First-principles data

Formula & Symmetry & Case & Method & Unit-cell edge length a [Å] & c-axis length [Å] & Average nearest-neighbor distance at the 6-coordinate dopant site [Å] & Lattice volume change on a per-atom basis [%] \\
\hline
rutile GeO2 & P42/mnm & Te substituting for Ge, 12.5% Te & HSE06 & 4.502 & 2.932 & 2.090 & 6.838 \\